formula & symmetry & system & theory & remark & result \\
\hline
bixbyite In2O3 & Ia-3 & vanadium (V, which isn't a vacancy) on In's site, charge 0, spin 1, on the In site with 6 O at a mean 2.19 Å, about C2 symmetry, nucleus: In with 6 O at 2.18 to 2.22 Å, 3.8 Å from the atom with the most spin, mean of 2 alike & HSE06 & - & quadrupole coupling eQVzz/h of ¹¹⁵In 149 MHz; field-gradient asymmetry η 0.30; net spin on the atom (in its Voronoi cell) 0.001 electrons; net s spin on the atom (in its PAW sphere) 0.001 electrons \\
hydrogen interstitial defect in amorphous In-W-Zn oxide of metal composition In:W:Zn = 3:1:2 & - & - & HSE06 & a learned potential made the glass; not checked against measurements & standard deviation over sites of the energy as a hydroxyl beside two trapped electrons less that as a hydride (charge -1) 0.41 eV \\
pre-reaction complex of the gas-phase ligand exchange Al(CH$_{3}$)$_{2}$Cl + TiCl$_{4}$ → Al(CH$_{3}$)Cl$_{2}$ + Ti(CH$_{3}$)Cl$_{3}$ & - & S = 0 & ωB97X-D3(BJ) & - & Al-C distance (bond that the reaction breaks) 1.94 Å; Al-C Mayer bond order (bond that the reaction breaks) 1.12; Ti-Cl distance (bond that the reaction breaks) 2.39 Å; Ti-Cl Mayer bond order (bond that the reaction breaks) 0.71; Al-Cl distance (bond that the reaction forms) 2.32 Å; Al-Cl Mayer bond order (bond that the reaction forms) 0.55 \\
beta-Ga$_{2}$O$_{3}$ & - & iron incorporated on the gallium sublattice neighboring aluminum incorporated on the gallium sublattice, charge +1, spin 2, on the Ga site with 6 O at a mean 2.00 Å and the Ga site with 6 O at a mean 2.00 Å, about C1 symmetry, nucleus: O with 2 Ga at 1.84 to 1.94 Å and 1 Fe at 1.97 Å, 1.97 Å from the atom with the most spin & HSE06 & the ground state is unsure & principal ¹⁷O hyperfine value (smallest in size) -13.9 MHz; principal ¹⁷O hyperfine value (middle in size) -18.3 MHz; principal ¹⁷O hyperfine value (largest in size) -29.1 MHz; core-polarization part of the isotropic ¹⁷O hyperfine coupling 6.12 MHz \\